With HSE06 ΔSCF on r²SCAN+rVV10 geometries, we obtain for a C atom (bonded to 2 H, N and C; C-N 1.45 Å, C-C 1.53 Å; one of 3 alike) of intact adsorbed Hf(NEtMe)4 on AlN(10-10) (clean surface) (surface coverage 0.59 nm⁻²) (remark: its lab check passed, but had no case like this; partly dissociated, with a bond stretched by over 18%; at best metastable, as a reacted form is lower) a C 1s BE (vs. E_vac of the adsorbate-free surface, one-point calibration to experiment) of 291.00 eV.
Calculations on the reaction HCOOH* → CHOH* + O* on Mo(321) precovered with 1.2 C6H6 per nm² (1.67 nm² cell) with RPBE//rev-vdW-DF2 yield a forward barrier E_a,fwd, referenced to the adsorbed reactant of 1.00 eV and an activation energy of the reverse reaction from the separately adsorbed products of 2.11 eV.
Calculations on As impurity at the Σ7 (21-30)[0001] symmetric tilt grain boundary in hexagonal close-packed Ru (Γ = 1/0.61 atoms/nm²) with GGA-PBEsol (remark: only its sign in r2SCAN was checked against measurements; the host has moments that may be an artifact) yield a Rice-Wang strengthening energy per solute atom (positive = strengthening, negative = embrittling), solute in its most stable site on either fracture surface of -1.71 eV.
Calculations on a C atom (bonded to 3 H and N; one of 6 alike) of intact adsorbed P(NMe2)3 on clean Cu(111) (surface coverage 1.14 nm⁻²) with PBEsol ΔSCF on r²SCAN+rVV10 geometries (remark: its lab check passed, but had no case like this; the hole is probably overscreened in this small cell) yield an E_B(C 1s) (E_F = 0, calibrated to one experimental line) of 285.55 eV.
Calculations on the homogeneous gas-phase protolytic reaction between NbCl5 and CH3SH producing Nb(CH3S)Cl4 and HCl with transition-state theory with Eckart tunneling on ωB97M-V//ωB97X-D3(BJ) (remark: this method missed its lab check on rates) yield a log10 of the bimolecular rate constant in cm³/(molecule·s) at 100 °C (high-pressure limit) of -17.5, a log10 of the bimolecular rate constant in cm³/(molecule·s) at 200 °C (high-pressure limit) of -16.8, a log10 of the bimolecular rate constant in cm³/(molecule·s) at 300 °C (high-pressure limit) of -16.3 and a log10 of the bimolecular rate constant in cm³/(molecule·s) at 400 °C (high-pressure limit) of -15.9.
With RPBE//r²SCAN+rVV10, we obtain for the etch step (*P)2(*PBr)InBr → the surface without it + InBr(g) (InBr leaving; once the site has reacted with 1 Br2) on bare InP(110) (1.47 nm² cell) (remark: not checked against measurements; a lower path may exist; a spin crossing wasn't calculated) an E_a of 2.07 eV and an overall energy barrier, desorption included (largest energy rise from any state to any later state) of 2.07 eV.
With LAK on r²SCAN geometries, we obtain for a Ga atom (bonded to 3 O and 1 H; to 4 O without the defect; 1.75 Å from the defect) at an O vacancy holding two H (charge 0; as two H on metals; the missing O was bonded to 3 Ga; nearest metals Ga at 1.8 Å, Ga at 1.9 Å, Ga at 2.0 Å, Ga at 2.8 Å and Ga at 3.2 Å) in Ga2O3 (amorphous) (remark: such values missed their lab check; a learned potential made the glass) a ⁷¹Ga quadrupolar coupling constant C_Q of 26.1 MHz.
With GGA-PBEsol, we obtain for Nb/Ag(100) (single adatom) (remark: the same calculation in r2SCAN+rVV10 missed its lab check on metal adatoms) an E_ad, free-atom reference (negative for exothermic adsorption) of -3.475 eV.
Calculations on substitutional B on the As site (B_As) in ordered AlSb0.5As0.5 (P-4m2, tetragonal) (atomically ordered alloy) with DD-RSH-CAM yield a distance between B and its nearest neighbor Al in the 0 charge state of 2.09 Å, an off-centre displacement of the B atom at charge 0 of 0.02 Å, a distance between B and its nearest neighbor Al in the -1 charge state of 2.10 Å, an off-centre displacement of the B atom at charge -1 of 0.01 Å, a distance between B and its nearest neighbor Al in the -2 charge state of 2.10 Å and an off-centre displacement of the B atom at charge -2 of 0.01 Å.
Calculations on a Zn atom (bonded to 4 O; 2.92 Å from the defect) at interstitial H (charge -1; as H on metal; nearest metals In at 1.8 Å, Zn at 2.7 Å, In at 2.8 Å, Zn at 2.9 Å and Zn at 2.9 Å) in In-Zn-O in the amorphous phase (In:Zn at. ratio 1:5) with LAK on r²SCAN geometries (remark: such values missed their lab check; a learned potential made the glass; usually not the lowest form at this charge; includes a lasting rearrangement of the glass) yield an electric quadrupole interaction constant C_Q(⁶⁷Zn) of 24.1 MHz.
Calculations on substitutional Be on the Si site (Be_Si) in 4H-SiC (4H polytype, charge 0, C1 symmetry, atom: the defect's Be, with 4 C as neighbours) with r²SCAN (remark: the ground state's spin is unsure) yield a highest single-atom vibrational wavenumber with all other atoms frozen of 578 cm-1, a middle principal Einstein frequency of the atom with the rest of the lattice held fixed of 364 cm-1 and a lowest principal Einstein frequency of the atom with the rest of the lattice held fixed of 300 cm-1.
With G0W0@ωB97X-D3(BJ)//ωB97X-D3(BJ), we obtain for gaseous ZnCpEt (name: (cyclopentadienyl)(ethyl)zinc) (remark: not checked against measurements) a vertical ionization energy from occupied level 2 (counted from the HOMO, degenerate levels as one) of 9.4 eV, a vertical ionization energy from occupied level 3 (counted from the HOMO, degenerate levels as one) of 12.1 eV, a vertical ionization energy from occupied level 4 (counted from the HOMO, degenerate levels as one) of 12.5 eV, a vertical ionization energy from occupied level 5 (counted from the HOMO, degenerate levels as one) of 13.1 eV, a vertical ionization energy from occupied level 6 (counted from the HOMO, degenerate levels as one) of 13.8 eV and a vertical ionization energy from occupied level 7 (counted from the HOMO, degenerate levels as one) of 14.0 eV.